Simulation summary

Calculations on NbMo<sub>2</sub> in #65 (in the WMo<sub>2</sub> lattice) with DFT (PBEsol) yield an electrical resistivity at 300 K of 4.0 μΩ-cm.
With DFT (PBEsol), we obtain for ZrTiC in #59 an electrical resistivity at 300 K of 43.6 μΩ-cm.
Calculations on NbVRe<sub>2</sub> in #225 with DFT (r2SCAN) yield an electrical resistivity at 300 K of 12.6 μΩ-cm.
Calculations on MgLaPd2 in R-3m with DFT (PBEsol) yield an electrical resistivity at 300 K of 18.7 μΩ-cm.